DFT results

| formula | symmetry | case | functional | density of states within about 0.4 eV of the Fermi energy [states/eV per atom] |
|---|---|---|---|---|
| Sc3CoAl5 | Amm2, No. 38 | Ni replacing Co, on 1 of 4 sublattice sites | HSE06 | 0.334 |
| C49-titanium disilicide | - | neutral Si vacancy (8-fold site), 30-atom host supercell | PBEsol | 0.331 |